Calculated properties

According to DFT (r2SCAN), Ba4HfSnPb2O12 in I4/mmm (remark: doubtful: it includes the strain energy of another functional's geometry) has an E_mix (ref. Ba2HfPbO6 and Ba2SnPbO6, both P4/mmm) of -7.217 meV atom⁻¹.